{"compound": "orthorhombic MnW4Si2", "space_group": "Immm", "method": "r2SCAN", "density [g/cm³]": 13.28, "energy above competing phases [meV/atom]": 161, "cohesive energy [eV/atom]": 6.37, "states at Fermi level [per eV per atom]": 0.35}